Task: estimate the Boltzmann equation in PET-MAD, on a structure that the potential relaxed and DFT didn't result for Zn₄AlAsS₄ (space group R3m, rhombohedral) (temperature: 300).
Answer: coherence fraction κC/κL at 300 K (MLIP, BTE) 0.90 %, four-phonon scattering fraction for heat-carrying phonons at 300 K (BTE, MLIP) 12.3 %, thermal-conductivity-weighted median phonon mean free path at 300 K from the BTE with a machine-learning interatomic potential 293.3 nm, a-axis lattice thermal conductivity at 300 K (BTE, machine-learned potential) 23.57 W/(m K), MLIP-BTE κl ∥ b at 300 K 23.57 W/(m K) and MLIP-based BTE lattice thermal conductivity along c at 300 K 21.12 W/(m K)

Q: What does Boltzmann equation in PET-MAD, on a structure that the potential relaxed and DFT didn't give for Pb₃Sb₄O₉ (space group R3, rhombohedral) (temperature: 300)?
A: The coherence fraction κC/κL at 300 K (MLIP, BTE) is 42.01 %, the four-phonon scattering fraction for heat-carrying phonons at 300 K (BTE, MLIP) is 17.2 %, the thermal-conductivity-weighted median phonon mean free path at 300 K from the BTE with a machine-learning interatomic potential is 7.2 nm, the a-axis lattice thermal conductivity at 300 K (BTE, machine-learned potential) is 0.67 W/(m K), the MLIP-BTE κl ∥ b at 300 K is 0.67 W/(m K) and the MLIP-based BTE lattice thermal conductivity along c at 300 K is 0.61 W/(m K).

Q: What does Boltzmann equation in PET-MAD, on a structure that the potential relaxed and DFT didn't give for RbBaSb (space group Pnma, orthorhombic) (temperature: 300)?
A: The coherence fraction κC/κL at 300 K (MLIP, BTE) is 18.99 %, the four-phonon scattering fraction for heat-carrying phonons at 300 K (BTE, MLIP) is 8.8 %, the thermal-conductivity-weighted median phonon mean free path at 300 K from the BTE with a machine-learning interatomic potential is 6.3 nm, the a-axis lattice thermal conductivity at 300 K (BTE, machine-learned potential) is 0.76 W/(m K), the MLIP-BTE κl ∥ b at 300 K is 0.80 W/(m K) and the MLIP-based BTE lattice thermal conductivity along c at 300 K is 0.69 W/(m K).

Q: What does Boltzmann equation in PET-MAD, on a structure that the potential relaxed and DFT didn't give for Rh₂WO₆ (space group P4₂/mnm, tetragonal) (temperature: 300)?
A: The coherence fraction κC/κL at 300 K (MLIP, BTE) is 1.64 %, the four-phonon scattering fraction for heat-carrying phonons at 300 K (BTE, MLIP) is 3.5 %, the thermal-conductivity-weighted median phonon mean free path at 300 K from the BTE with a machine-learning interatomic potential is 87.9 nm, the a-axis lattice thermal conductivity at 300 K (BTE, machine-learned potential) is 23.58 W/(m K), the MLIP-BTE κl ∥ b at 300 K is 23.58 W/(m K) and the MLIP-based BTE lattice thermal conductivity along c at 300 K is 18.27 W/(m K).

Task: estimate the Boltzmann equation in PET-MAD, on a structure that the potential relaxed and DFT didn't result for Ag₄Al₃Si₃O₁₂Cl (space group P4̄3n, cubic) (temperature: 300).
Answer: coherence fraction κC/κL at 300 K (MLIP, BTE) 35.44 %, four-phonon scattering fraction for heat-carrying phonons at 300 K (BTE, MLIP) 13.5 %, thermal-conductivity-weighted median phonon mean free path at 300 K from the BTE with a machine-learning interatomic potential 11.5 nm, a-axis lattice thermal conductivity at 300 K (BTE, machine-learned potential) 1.41 W/(m K), MLIP-BTE κl ∥ b at 300 K 1.41 W/(m K) and MLIP-based BTE lattice thermal conductivity along c at 300 K 1.41 W/(m K)

Task: estimate the Boltzmann equation in PET-MAD, on a structure that the potential relaxed and DFT didn't result for Cu2BeSiSe4 (space group I-42m) (temperature: 300).
Answer: coherence fraction κC/κL at 300 K (MLIP, BTE) 1.48 %, four-phonon scattering fraction for heat-carrying phonons at 300 K (BTE, MLIP) 12.0 %, thermal-conductivity-weighted median phonon mean free path at 300 K from the BTE with a machine-learning interatomic potential 112.8 nm, a-axis lattice thermal conductivity at 300 K (BTE, machine-learned potential) 8.87 W/(m K), MLIP-BTE κl ∥ b at 300 K 8.87 W/(m K) and MLIP-based BTE lattice thermal conductivity along c at 300 K 7.06 W/(m K)

Task: estimate the Boltzmann equation in PET-MAD, on a structure that the potential relaxed and DFT didn't result for AgCu₃O₂ (space group I4₁32, cubic) (temperature: 300).
Answer: coherence fraction κC/κL at 300 K (MLIP, BTE) 30.37 %, four-phonon scattering fraction for heat-carrying phonons at 300 K (BTE, MLIP) 18.6 %, thermal-conductivity-weighted median phonon mean free path at 300 K from the BTE with a machine-learning interatomic potential 3.5 nm, a-axis lattice thermal conductivity at 300 K (BTE, machine-learned potential) 1.59 W/(m K), MLIP-BTE κl ∥ b at 300 K 1.59 W/(m K) and MLIP-based BTE lattice thermal conductivity along c at 300 K 1.59 W/(m K)

Task: estimate the Boltzmann equation in PET-MAD, on a structure that the potential relaxed and DFT didn't result for RuAl₃ (space group P4₂/mnm, tetragonal) (temperature: 300).
Answer: coherence fraction κC/κL at 300 K (MLIP, BTE) 5.74 %, four-phonon scattering fraction for heat-carrying phonons at 300 K (BTE, MLIP) 9.3 %, thermal-conductivity-weighted median phonon mean free path at 300 K from the BTE with a machine-learning interatomic potential 41.2 nm, a-axis lattice thermal conductivity at 300 K (BTE, machine-learned potential) 4.92 W/(m K), MLIP-BTE κl ∥ b at 300 K 4.92 W/(m K) and MLIP-based BTE lattice thermal conductivity along c at 300 K 3.84 W/(m K)

Q: What does Boltzmann equation in PET-OMat, on a structure that the potential relaxed and DFT didn't give for LaFeGe₂O₇ (space group P2₁/c, monoclinic) (temperature: 300)?
A: The coherence fraction κC/κL at 300 K (MLIP, BTE) is 12.75 %, the four-phonon scattering fraction for heat-carrying phonons at 300 K (BTE, MLIP) is 4.6 %, the thermal-conductivity-weighted median phonon mean free path at 300 K from the BTE with a machine-learning interatomic potential is 34.2 nm, the a-axis lattice thermal conductivity at 300 K (BTE, machine-learned potential) is 3.18 W/(m K), the MLIP-BTE κl ∥ b at 300 K is 4.56 W/(m K) and the MLIP-based BTE lattice thermal conductivity along c at 300 K is 3.29 W/(m K).

Task: estimate the Boltzmann equation in PET-OMAD, on a structure that the potential relaxed and DFT didn't result for WTe2 (space group P63/mmc) (temperature: 300, grain: 50).
Answer: coherence fraction κC/κL at 300 K (MLIP, BTE) 0.15 %, four-phonon scattering fraction for heat-carrying phonons at 300 K (BTE, MLIP) 4.7 %, thermal-conductivity-weighted median phonon mean free path at 300 K from the BTE with a machine-learning interatomic potential 106.6 nm, a-axis lattice thermal conductivity at 300 K (BTE, machine-learned potential) 30.79 W/(m K), MLIP-BTE κl ∥ b at 300 K 30.79 W/(m K) and MLIP-based BTE lattice thermal conductivity along c at 300 K 1.33 W/(m K)

Q: What does Boltzmann equation in PET-MAD, on a structure that the potential relaxed and DFT didn't give for Sn₃GeTe₄ (space group R3m, rhombohedral) (temperature: 300)?
A: The coherence fraction κC/κL at 300 K (MLIP, BTE) is 13.13 %, the four-phonon scattering fraction for heat-carrying phonons at 300 K (BTE, MLIP) is 25.4 %, the thermal-conductivity-weighted median phonon mean free path at 300 K from the BTE with a machine-learning interatomic potential is 3.9 nm, the a-axis lattice thermal conductivity at 300 K (BTE, machine-learned potential) is 1.56 W/(m K), the MLIP-BTE κl ∥ b at 300 K is 1.56 W/(m K) and the MLIP-based BTE lattice thermal conductivity along c at 300 K is 1.64 W/(m K).

Q: What does Boltzmann equation in PET-MAD, on a structure that the potential relaxed and DFT didn't give for Mg₆GeO₈ (space group Fm3̄m, cubic) (temperature: 300)?
A: The coherence fraction κC/κL at 300 K (MLIP, BTE) is 4.24 %, the four-phonon scattering fraction for heat-carrying phonons at 300 K (BTE, MLIP) is 2.9 %, the thermal-conductivity-weighted median phonon mean free path at 300 K from the BTE with a machine-learning interatomic potential is 43.9 nm, the a-axis lattice thermal conductivity at 300 K (BTE, machine-learned potential) is 15.20 W/(m K), the MLIP-BTE κl ∥ b at 300 K is 15.20 W/(m K) and the MLIP-based BTE lattice thermal conductivity along c at 300 K is 15.20 W/(m K).

Task: estimate the Boltzmann equation in PET-MAD, on a structure that the potential relaxed and DFT didn't result for ZnSi2Se (space group R3m) (temperature: 300, grain: 20).
Answer: coherence fraction κC/κL at 300 K (MLIP, BTE) 1.77 %, four-phonon scattering fraction for heat-carrying phonons at 300 K (BTE, MLIP) 11.8 %, thermal-conductivity-weighted median phonon mean free path at 300 K from the BTE with a machine-learning interatomic potential 83.0 nm, a-axis lattice thermal conductivity at 300 K (BTE, machine-learned potential) 21.13 W/(m K), MLIP-BTE κl ∥ b at 300 K 21.13 W/(m K) and MLIP-based BTE lattice thermal conductivity along c at 300 K 9.95 W/(m K)

Q: What does Boltzmann equation in PET-MAD, on a structure that the potential relaxed and DFT didn't give for YIrTeO₆ (space group P312, trigonal) (temperature: 300)?
A: The coherence fraction κC/κL at 300 K (MLIP, BTE) is 1.63 %, the four-phonon scattering fraction for heat-carrying phonons at 300 K (BTE, MLIP) is 3.6 %, the thermal-conductivity-weighted median phonon mean free path at 300 K from the BTE with a machine-learning interatomic potential is 40.9 nm, the a-axis lattice thermal conductivity at 300 K (BTE, machine-learned potential) is 10.84 W/(m K), the MLIP-BTE κl ∥ b at 300 K is 10.84 W/(m K) and the MLIP-based BTE lattice thermal conductivity along c at 300 K is 6.93 W/(m K).

Q: What does Boltzmann equation in PET-MAD, on a structure that the potential relaxed and DFT didn't give for hafnium dioxide (space group P4₂/mnm, tetragonal) (temperature: 300)?
A: The coherence fraction κC/κL at 300 K (MLIP, BTE) is 0.97 %, the four-phonon scattering fraction for heat-carrying phonons at 300 K (BTE, MLIP) is 4.4 %, the thermal-conductivity-weighted median phonon mean free path at 300 K from the BTE with a machine-learning interatomic potential is 41.6 nm, the a-axis lattice thermal conductivity at 300 K (BTE, machine-learned potential) is 21.98 W/(m K), the MLIP-BTE κl ∥ b at 300 K is 21.98 W/(m K) and the MLIP-based BTE lattice thermal conductivity along c at 300 K is 31.20 W/(m K).
When HfO2 (monoclinic, P21/c) is measured, the thermal conductivity is 1.67 W/(m K) (311 K). When HfO2 (phase not stated) is measured, the thermal conductivity is 1.1 W/(m K) (298 K).

Task: estimate the Boltzmann equation in PET-OMat, on a structure that the potential relaxed and DFT didn't result for Mg₂VSbO₆ (space group R3, rhombohedral) (temperature: 300, grain: 50).
Answer: coherence fraction κC/κL at 300 K (MLIP, BTE) 5.76 %, four-phonon scattering fraction for heat-carrying phonons at 300 K (BTE, MLIP) 3.7 %, thermal-conductivity-weighted median phonon mean free path at 300 K from the BTE with a machine-learning interatomic potential 30.5 nm, a-axis lattice thermal conductivity at 300 K (BTE, machine-learned potential) 6.58 W/(m K), MLIP-BTE κl ∥ b at 300 K 6.58 W/(m K) and MLIP-based BTE lattice thermal conductivity along c at 300 K 6.82 W/(m K)

Q: What does Boltzmann equation in PET-MAD, on a structure that the potential relaxed and DFT didn't give for K₂BaBeI₄Br₂ (space group Cmc2₁, orthorhombic) (temperature: 300)?
A: The coherence fraction κC/κL at 300 K (MLIP, BTE) is 29.71 %, the four-phonon scattering fraction for heat-carrying phonons at 300 K (BTE, MLIP) is 14.6 %, the thermal-conductivity-weighted median phonon mean free path at 300 K from the BTE with a machine-learning interatomic potential is 12.8 nm, the a-axis lattice thermal conductivity at 300 K (BTE, machine-learned potential) is 0.28 W/(m K), the MLIP-BTE κl ∥ b at 300 K is 0.34 W/(m K) and the MLIP-based BTE lattice thermal conductivity along c at 300 K is 0.44 W/(m K).

Task: estimate the Boltzmann equation in PET-MAD, on a structure that the potential relaxed and DFT didn't result for CaHfPt₂Sb₂ (space group P4̄m2, tetragonal) (temperature: 300).
Answer: coherence fraction κC/κL at 300 K (MLIP, BTE) 1.30 %, four-phonon scattering fraction for heat-carrying phonons at 300 K (BTE, MLIP) 5.0 %, thermal-conductivity-weighted median phonon mean free path at 300 K from the BTE with a machine-learning interatomic potential 53.4 nm, a-axis lattice thermal conductivity at 300 K (BTE, machine-learned potential) 3.55 W/(m K), MLIP-BTE κl ∥ b at 300 K 3.55 W/(m K) and MLIP-based BTE lattice thermal conductivity along c at 300 K 3.14 W/(m K)

Task: estimate the Boltzmann equation in PET-MAD, on a structure that the potential relaxed and DFT didn't result for Y₃Cu₂AuTe₆ (space group P31m, trigonal) (temperature: 300).
Answer: coherence fraction κC/κL at 300 K (MLIP, BTE) 17.90 %, four-phonon scattering fraction for heat-carrying phonons at 300 K (BTE, MLIP) 15.1 %, thermal-conductivity-weighted median phonon mean free path at 300 K from the BTE with a machine-learning interatomic potential 27.8 nm, a-axis lattice thermal conductivity at 300 K (BTE, machine-learned potential) 0.96 W/(m K), MLIP-BTE κl ∥ b at 300 K 0.96 W/(m K) and MLIP-based BTE lattice thermal conductivity along c at 300 K 0.76 W/(m K)

Q: What does Boltzmann equation in PET-MAD, on a structure that the potential relaxed and DFT didn't give for Rb₂Si₄O₉ (space group P1̄, triclinic) (temperature: 300)?
A: The coherence fraction κC/κL at 300 K (MLIP, BTE) is 30.65 %, the four-phonon scattering fraction for heat-carrying phonons at 300 K (BTE, MLIP) is 16.5 %, the thermal-conductivity-weighted median phonon mean free path at 300 K from the BTE with a machine-learning interatomic potential is 3.7 nm, the a-axis lattice thermal conductivity at 300 K (BTE, machine-learned potential) is 1.49 W/(m K), the MLIP-BTE κl ∥ b at 300 K is 1.47 W/(m K) and the MLIP-based BTE lattice thermal conductivity along c at 300 K is 0.65 W/(m K).

Q: What does Boltzmann equation in PET-MAD, on a structure that the potential relaxed and DFT didn't give for AlNb₃O₆ (space group P6₃22, hexagonal) (temperature: 300)?
A: The coherence fraction κC/κL at 300 K (MLIP, BTE) is 1.73 %, the four-phonon scattering fraction for heat-carrying phonons at 300 K (BTE, MLIP) is 1.6 %, the thermal-conductivity-weighted median phonon mean free path at 300 K from the BTE with a machine-learning interatomic potential is 48.5 nm, the a-axis lattice thermal conductivity at 300 K (BTE, machine-learned potential) is 27.05 W/(m K), the MLIP-BTE κl ∥ b at 300 K is 27.05 W/(m K) and the MLIP-based BTE lattice thermal conductivity along c at 300 K is 12.58 W/(m K).

Task: estimate the Boltzmann equation in PET-MAD, on a structure that the potential relaxed and DFT didn't result for MgZnS2 (space group P-4m2) (temperature: 300, grain: 20).
Answer: coherence fraction κC/κL at 300 K (MLIP, BTE) 0.34 %, four-phonon scattering fraction for heat-carrying phonons at 300 K (BTE, MLIP) 8.5 %, thermal-conductivity-weighted median phonon mean free path at 300 K from the BTE with a machine-learning interatomic potential 109.3 nm, a-axis lattice thermal conductivity at 300 K (BTE, machine-learned potential) 22.58 W/(m K), MLIP-BTE κl ∥ b at 300 K 22.58 W/(m K) and MLIP-based BTE lattice thermal conductivity along c at 300 K 17.25 W/(m K)

Q: What does Boltzmann equation in PET-MAD, on a structure that the potential relaxed and DFT didn't give for NaIn₅Te₈ (space group I4̄m2, tetragonal) (temperature: 300)?
A: The coherence fraction κC/κL at 300 K (MLIP, BTE) is 8.40 %, the four-phonon scattering fraction for heat-carrying phonons at 300 K (BTE, MLIP) is 21.3 %, the thermal-conductivity-weighted median phonon mean free path at 300 K from the BTE with a machine-learning interatomic potential is 11.6 nm, the a-axis lattice thermal conductivity at 300 K (BTE, machine-learned potential) is 0.95 W/(m K), the MLIP-BTE κl ∥ b at 300 K is 0.95 W/(m K) and the MLIP-based BTE lattice thermal conductivity along c at 300 K is 0.60 W/(m K).

Q: What does Boltzmann equation in PET-OMat, on a structure that the potential relaxed and DFT didn't give for ZnFe₂O₃ (space group I4̄m2, tetragonal) (temperature: 300)?
A: The coherence fraction κC/κL at 300 K (MLIP, BTE) is 2.55 %, the four-phonon scattering fraction for heat-carrying phonons at 300 K (BTE, MLIP) is 9.0 %, the thermal-conductivity-weighted median phonon mean free path at 300 K from the BTE with a machine-learning interatomic potential is 30.2 nm, the a-axis lattice thermal conductivity at 300 K (BTE, machine-learned potential) is 20.75 W/(m K), the MLIP-BTE κl ∥ b at 300 K is 20.75 W/(m K) and the MLIP-based BTE lattice thermal conductivity along c at 300 K is 7.90 W/(m K).